Ir4B (space group P21/m) | r2SCAN | magnetic moment per atom: 0.00 Bohr magnetons per atom